DFT results

We ran MN12-L on MgWN2 (space group P63/mmc) and found that its calculated E$_{g}$ is 1.37 eV.